[HSE06 at r²SCAN's lattice] diamond cubic silicon, H–vacancy defect pair (H_i–V_Si), charge -1, C3v symmetry, local vibrational mode: the highest of 2, mainly a stretch of Si-H (remark: the ground state's spin is unsure): harmonic mode frequency ω (64-site supercell, Brillouin zone sampled at one point) = 2094 cm^-1
[r²SCAN+rVV10] amorphous SiO2 with 4.1 Si-CH3 per nm², band of the umbrella of CH3 bonded to Si (6 modes per cell), 1.5 nm² cell (remark: such values missed their lab check in r2SCAN+rVV10; one small patch, and a learned potential made the glass): intensity-weighted mean harmonic frequency = 1276 cm^-1, harmonic band position after H → D exchange = 1019 cm^-1
[RPBE at r²SCAN's lattice] beta-silicon nitride (space group #176), C–Al defect pair (C_Si–Al_Si), charge -1, Cs symmetry, local vibrational mode: the 2nd highest of 2, in a phonon gap (remark: its lab check passed, but had no case like this): ν_harm = 774 cm^-1
[DFT (PBEsol)] OH-terminated α-Al2O3(0001) with 15.3 bridging OH nm⁻², band of the O-H stretch of OH bonded to two Al (the lower in wavenumber of 2 such; one mode per cell) at the reacting site before the step O-H* + SiMe3(NMe2) → O-SiMe3* + HNMe2, 1.4 nm² per periodic cell (remark: such values missed their lab check in r2SCAN+rVV10): ν̃_harm = 3674 cm^-1
[rev-vdW-DF2] hydroxylated m-HfO2(-111) surface (OH coverage: 2.3 nm⁻² terminal, 2.3 nm⁻² bridging), band of the O-H stretch of hydrogen-bonded OH bonded to two Hf (2 modes per cell) at the reacting site before the step O-H* + SiMe3(NMe2) → O-SiMe3* + HNMe2, 1.3 nm² per periodic cell (remark: such values missed their lab check in r2SCAN+rVV10): intensity-weighted mean harmonic frequency = 2947 cm^-1
[PBEsol at r²SCAN's lattice] wurtzite zinc oxide (space group #186), H at an interstitial site, charge +1, C3v symmetry, local vibrational mode: the 2nd highest of 3, a bend or wag of H across its bond to O, 2-fold degenerate: ν_harm = 634 cm^-1
[rev-vdW-DF2] otherwise H-passivated (110) surface of Ge, band of the umbrella of GeH3 bonded to Ge (one mode per cell) at the reacting site before the step GeH3* → GeH* + H2(g) (at two bonded surface atoms (Ge-GeH3 and Ge-H)), 1.4 nm² per periodic cell: ν̃_harm = 742 cm^-1
[RPBE at r²SCAN's lattice] 4H-silicon carbide, N–C defect pair (N_i–C_i), 4H polytype, charge -1, C1 symmetry, local vibrational mode: the highest of 7, shared by the defect's N and C: ν_harm = 1293 cm^-1
[ωB97X-D3(BJ)] gaseous SnH2F, name: fluorodihydridotin: harmonic vibrational wavenumber (mode 1 of 6, in increasing order) = 509 cm^-1, harmonic vibrational wavenumber (mode 2 of 6, in increasing order) = 581 cm^-1, harmonic vibrational wavenumber (mode 3 of 6, in increasing order) = 608 cm^-1, harmonic vibrational wavenumber (mode 4 of 6, in increasing order) = 702 cm^-1, harmonic vibrational wavenumber (mode 5 of 6, in increasing order) = 1872 cm^-1, harmonic vibrational wavenumber (mode 6 of 6, in increasing order) = 1912 cm^-1